Simulation summary

Calculations on MgCr2Te4 (Fd-3m) (at 5 GPa) with HSE06 yield a largest single-site spin moment (m_max) of 3.332 Bohr magnetons.